O/Re(1 ML)/Ru/Pt(111) (ε = +1.5%) / the mean of r2SCAN and BEEF-vdW / O adsorption energy at 1/4 ML: -3.70 eV / O adsorption energy from 1/4 to 1/2 ML: -3.61 eV / energy of swapping the top two layers under oxygen: 0.042 eV/atom
atomic oxygen on the Pt–Pt–Al(111) surface / the mean of r2SCAN and BEEF-vdW / O adsorption energy at 1/4 ML: -1.15 eV / change in work function at 1/4 ML: -0.07 eV / upright O vibration at 1/4 ML: 440 cm⁻¹ / energy of swapping the top two layers under oxygen: 0.00 eV/atom
O adlayer on a monolayer Re film atop Pd on the Pt(111) substrate / r2SCAN (VASP) / O adsorption energy at 1/4 ML: -3.74 eV / O adsorption energy from 1/4 to 1/2 ML: -3.49 eV
O-covered Ir–Ru–Ir(111) surface under a strain of -4.5% / r2SCAN (VASP, free layers: 2, k points: 12, layers: 4, spin orbit: False) / O adsorption energy at 1/4 ML: -1.31 eV / O adsorption energy from 1/4 to 1/2 ML: -0.886 eV / change in work function at 1/4 ML: 0.35 eV / upright O vibration at 1/4 ML: 548 cm⁻¹
O on Pt(111) under +3% strain / the mean of r2SCAN and BEEF-vdW / O adsorption energy at 1/4 ML: -1.35 eV / O adsorption energy from 1/4 to 1/2 ML: -0.915 eV / O adsorption energy from 1/2 to 1 ML: 0.0961 eV / change in work function at 1/4 ML: 0.17 eV / upright O vibration at 1/4 ML: 407 cm⁻¹ / energy of swapping the top two layers under oxygen: 0.00 eV/atom
oxygen on a monolayer of Al on Cd on Mg(0001) / PET-MAD (a learned potential) / O adsorption energy at 1/4 ML: -5.38 eV / O adsorption energy from 1/4 to 1/2 ML: -5.60 eV / O adsorption energy from 1/2 to 1 ML: -6.33 eV / upright O vibration at 1/4 ML: 320 cm⁻¹
O_ads on Ru(0001) covered with one monolayer of Re / the mean of r2SCAN and BEEF-vdW / O adsorption energy at 1/4 ML: -3.36 eV / O adsorption energy from 1/4 to 1/2 ML: -3.24 eV / O adsorption energy from 1/2 to 1 ML: -2.93 eV / change in work function at 1/4 ML: -0.01 eV / energy of swapping the top two layers under oxygen: 0.084 eV/atom
oxygen on Nb(110) / PET-MAD (a learned potential) / O adsorption energy at 1/4 ML: -5.80 eV / O adsorption energy from 1/4 to 1/2 ML: -5.65 eV / O adsorption energy from 1/2 to 1 ML: -5.14 eV / upright O vibration at 1/4 ML: 482 cm⁻¹
O-covered Ir–Pd–Ir(111) surface under a strain of -3% / PET-MAD (a learned potential) / O adsorption energy at 1/4 ML: -3.37 eV / O adsorption energy from 1/4 to 1/2 ML: -2.50 eV / O adsorption energy from 1/2 to 1 ML: -0.603 eV / upright O vibration at 1/4 ML: 577 cm⁻¹
oxygen on a monolayer of Nb on Cu on Nb(110) at +1.7% strain / PET-MAD (a learned potential) / O adsorption energy at 1/4 ML: -6.73 eV / O adsorption energy from 1/4 to 1/2 ML: -5.76 eV / O adsorption energy from 1/2 to 1 ML: -5.16 eV / upright O vibration at 1/4 ML: 474 cm⁻¹
oxygen on Be(0001) / r2SCAN (VASP, free layers: 2, k points: 12, layers: 4) / O adsorption energy at 1/4 ML: -4.01 eV / O adsorption energy from 1/4 to 1/2 ML: -3.94 eV / O adsorption energy from 1/2 to 1 ML: -1.89 eV / upright O vibration at 1/4 ML: 497 cm⁻¹
oxygen on a monolayer of Re on Cu on Re(0001) at +7% strain / PET-MAD (a learned potential) / O adsorption energy at 1/4 ML: -6.23 eV / O adsorption energy from 1/4 to 1/2 ML: -4.98 eV / O adsorption energy from 1/2 to 1 ML: -3.81 eV / upright O vibration at 1/4 ML: 381 cm⁻¹
O on Cr(110) under +3% strain / BEEF-vdW (Quantum ESPRESSO) / O adsorption energy at 1/4 ML: -4.33 eV / O adsorption energy from 1/4 to 1/2 ML: -3.81 eV / change in work function at 1/4 ML: 0.24 eV / upright O vibration at 1/4 ML: 484 cm⁻¹
oxygen on Cu(111) at +10% strain / HSE06 (our DFT code) / O adsorption energy at 1/4 ML: -1.39 eV / O adsorption energy from 1/4 to 1/2 ML: -0.595 eV / O adsorption energy from 1/2 to 1 ML: 0.912 eV / change in work function at 1/4 ML: 0.62 eV
O on Ru(0001) under -2% strain / r2SCAN (our DFT code, four layers) / O adsorption energy at 1/4 ML: -2.89 eV / O adsorption energy from 1/4 to 1/2 ML: -2.31 eV / O adsorption energy from 1/2 to 1 ML: -1.65 eV / change in work function at 1/4 ML: 0.18 eV
O/Pd(1 ML)/Rh/Ir(111) (ε = +1%) / the mean of r2SCAN and BEEF-vdW / O adsorption energy at 1/4 ML: -1.03 eV / O adsorption energy from 1/4 to 1/2 ML: -0.421 eV / O adsorption energy from 1/2 to 1 ML: 0.77 eV / change in work function at 1/4 ML: 0.77 eV / upright O vibration at 1/4 ML: 440 cm⁻¹ / energy of swapping the top two layers under oxygen: -0.090 eV/atom
oxygen on Ni(111) at +4.2% strain / PET-MAD (a learned potential) / O adsorption energy at 1/4 ML: -3.77 eV / O adsorption energy from 1/4 to 1/2 ML: -3.02 eV / O adsorption energy from 1/2 to 1 ML: -1.47 eV / upright O vibration at 1/4 ML: 494 cm⁻¹
O on Rh(111) / HSE06 (VASP, k points: 12) / O adsorption energy at 1/4 ML: -1.57 eV / O adsorption energy from 1/4 to 1/2 ML: -1.18 eV / change in work function at 1/4 ML: 0.85 eV
+7.5%-strained Re(1 ML)/Pt(111) surface with adsorbed oxygen / the mean of r2SCAN and BEEF-vdW / O adsorption energy at 1/4 ML: -4.11 eV / O adsorption energy from 1/4 to 1/2 ML: -3.81 eV / O adsorption energy from 1/2 to 1 ML: -3.33 eV / upright O vibration at 1/4 ML: 431 cm⁻¹ / energy of swapping the top two layers under oxygen: 0.16 eV/atom
O-covered Pt–Ir–Pt(111) surface under a strain of -2.2% / r2SCAN (VASP, free layers: 2, k points: 12, layers: 4) / O adsorption energy at 1/4 ML: -0.895 eV / O adsorption energy from 1/4 to 1/2 ML: -0.323 eV / O adsorption energy from 1/2 to 1 ML: 0.725 eV / change in work function at 1/4 ML: 0.34 eV
oxygen on Ag(111) at -1% strain / the mean of r2SCAN and BEEF-vdW / O adsorption energy at 1/4 ML: -0.293 eV / change in work function at 1/4 ML: 1.25 eV / energy of swapping the top two layers under oxygen: 0.00 eV/atom
O on Fe(110) under -3.5% strain / the mean of r2SCAN and BEEF-vdW / O adsorption energy at 1/4 ML: -3.32 eV / O adsorption energy from 1/4 to 1/2 ML: -1.91 eV / O adsorption energy from 1/2 to 1 ML: -1.07 eV / upright O vibration at 1/4 ML: 477 cm⁻¹ / energy of swapping the top two layers under oxygen: 0.00 eV/atom
O on Tc(0001) under +3.6% strain / BEEF-vdW (Quantum ESPRESSO, free layers: 2, k points: 12, layers: 4) / O adsorption energy at 1/4 ML: -3.71 eV / O adsorption energy from 1/4 to 1/2 ML: -3.40 eV / change in work function at 1/4 ML: 0.24 eV / upright O vibration at 1/4 ML: 464 cm⁻¹
O/V/Ir/V(110) / PET-MAD (a learned potential) / O adsorption energy at 1/4 ML: -6.61 eV / O adsorption energy from 1/4 to 1/2 ML: -5.88 eV / O adsorption energy from 1/2 to 1 ML: -4.69 eV / upright O vibration at 1/4 ML: 509 cm⁻¹